According to PBEsol, Zr2TiZn3 (P4/mmm) has a bulk modulus of 121 GPa.

According to PBEsol, Cd3Hg2Se5 (Imm2) has a bulk modulus of 52 GPa.

At the PET-OMat-S (machine-learned potential) level, MnPt7 (Cmmm) shows a bulk modulus of 192 GPa.

At the PET-OMat-S (machine-learned potential) level, Al8P2As4BiSb (I-42m) shows a bulk modulus of 64 GPa.

At the PET-OMAD-S (machine-learned potential) level, Al5Sb4As (R-3m) shows a bulk modulus of 66 GPa.

According to PBEsol, Sc3Rh2Ag3 (P-62m) (lattice fixed to that of Sc3Co2Ag3) has a bulk modulus of 149 GPa.

According to PET-MAD-S 1.6 (machine-learned potential), Ba2HfSTe2Se (Immm) has a bulk modulus of 46 GPa.

According to rVV10, Si6H22N2O6P2 (P2_1/c) has a bulk modulus of 10 GPa.